DFT results

Zr<sub>3</sub>CP (Cmcm, No. 63) / r²SCAN / modulus of rigidity 104 GPa / elastic modulus 259 GPa
Ag<sub>3</sub>V<sub>4</sub>O<sub>12</sub> (P1, No. 1) / r²SCAN+U / modulus of rigidity 23 GPa / elastic modulus 62 GPa
Mg<sub>2</sub>AuGa (Fm-3m, No. 225) / r²SCAN / modulus of rigidity 19 GPa / elastic modulus 52 GPa
lepidocrocite (iron oxyhydroxide) (Cmcm, No. 63) / r²SCAN+U / modulus of rigidity 72 GPa / elastic modulus 189 GPa
Sc<sub>5</sub>Se<sub>8</sub> (C2/m, No. 12) / GGA-PBEsol / modulus of rigidity 21 GPa / elastic modulus 55 GPa
Ta<sub>8</sub>B<sub>11</sub> (Imm2, No. 44) / r²SCAN / modulus of rigidity 229 GPa / elastic modulus 549 GPa
DyWB<sub>4</sub> (Pbam, No. 55) / r²SCAN+rVV10 / modulus of rigidity 212 GPa / elastic modulus 488 GPa
Tc2Fe7 (P-3m1) / r²SCAN / modulus of rigidity 98 GPa / elastic modulus 254 GPa
Sc<sub>2</sub>In (P6<sub>3</sub>/mmc, No. 194) / r²SCAN / modulus of rigidity 42 GPa / elastic modulus 106 GPa
TiV6Mo3 (P21/m) / r²SCAN / modulus of rigidity 53 GPa / elastic modulus 145 GPa
Sc<sub>3</sub>AsTe<sub>3</sub> (I4<sub>1</sub>32, No. 214) / r²SCAN / modulus of rigidity 35 GPa / elastic modulus 86 GPa
Mn<sub>3</sub>Al<sub>2</sub>B<sub>2</sub> (Cmmm, No. 65) / r²SCAN / modulus of rigidity 98 GPa / elastic modulus 230 GPa
MoPt<sub>2</sub> (Immm, No. 71) / r²SCAN / modulus of rigidity 146 GPa / elastic modulus 375 GPa
Sr<sub>3</sub>Au<sub>4</sub>Al<sub>4</sub> (Immm, No. 71) / r²SCAN / modulus of rigidity 30 GPa / elastic modulus 79 GPa
Cd<sub>2</sub>ZnS<sub>3</sub> (Imm2, No. 44) / r²SCAN / modulus of rigidity 22 GPa / elastic modulus 59 GPa
barium pentatitanate (BaTi<sub>5</sub>O<sub>11</sub>) (P2<sub>1</sub>/c, No. 14) / r²SCAN / modulus of rigidity 71 GPa / elastic modulus 183 GPa
CuHg<sub>2</sub>InS<sub>4</sub> (Pmn2<sub>1</sub>, No. 31) / r²SCAN+rVV10 / modulus of rigidity 19 GPa / elastic modulus 51 GPa
Sr2NiGe3 (P6/mmm) / r²SCAN / modulus of rigidity 42 GPa / elastic modulus 103 GPa
Sr<sub>3</sub>Sn<sub>2</sub>O<sub>7</sub> (Cmc2<sub>1</sub>, No. 36) / r²SCAN / modulus of rigidity 65 GPa / elastic modulus 169 GPa
IrIn<sub>3</sub> (P4<sub>2</sub>/mnm, No. 136) / r²SCAN+rVV10 / modulus of rigidity 56 GPa / elastic modulus 141 GPa
GdSbTe3 (R3m) / r²SCAN+rVV10 / modulus of rigidity 20 GPa / elastic modulus 49 GPa
Ba<sub>7</sub>Al<sub>4</sub>Ge<sub>9</sub> (Fmm2, No. 42) / r²SCAN / modulus of rigidity 29 GPa / elastic modulus 71 GPa
BiMgScSe<sub>4</sub> (P2/m, No. 10) / r²SCAN+rVV10 / modulus of rigidity 33 GPa / elastic modulus 83 GPa
monoclinic Sr<sub>2</sub>CaWO<sub>6</sub> / r²SCAN+U / modulus of rigidity 65 GPa / elastic modulus 167 GPa